Computed values

We ran r²SCAN on monoclinic Sr2ZnNBi (P2_1/m, monoclinic) and found that its lattice constant a is 7.185 Å, its lattice constant b is 4.248 Å and its lattice constant c is 8.957 Å.

We ran r²SCAN on monoclinic FrRbK2BrCl3 (Pm, monoclinic) and found that its mean electron mass is 0.41 electron masses.

We ran GGA-PBEsol on the (010) face of orthorhombic Mg2RhNiSb2 (Ibam, orthorhombic) (film thickness 18.6 Å) and found that its density of states within about 0.2 eV of the Fermi level is 0.629 states/eV per atom.

When hexagonal In (P6_3/m, hexagonal) is calculated with r²SCAN, the lattice constant a is 8.979 Å and the lattice constant c is 4.830 Å.

When trigonal La3AlGa4SnO14 (P3, trigonal) is calculated with EV93, the mean electron mass is 0.49 electron masses.

When a (010) film of BaMgF4 (about 7 Å thick) is calculated with OFR2, the theoretical band gap is 6.86 eV.

When MoAs2 (P21) is calculated with PBEsol+DMFT, the largest lasting moment of a d shell in the paramagnet is 0.056 μB, the largest instantaneous moment of a d shell is 1.733 μB and the mass enhancement of the quasiparticles is 1.110.

We ran r²SCAN on a neutral Pd vacancy defect (4-fold site) in orthorhombic Ba2Pd3AgIn4 (C222, orthorhombic) (30-atom host supercell, chemical potentials taken from the elemental phases) and found that its defect formation energy is 1.17 eV.